- (11-20) C4MoTi3 surface in R-3m, 6.1 Å thick film: HSEsol calculated band-gap energy 0.0 eV